Calculations on the (11-20) surface of CdZnSe2 (R3m) (4.2 Å film) with DFT (LDA) yield an electron affinity of 3.9 eV.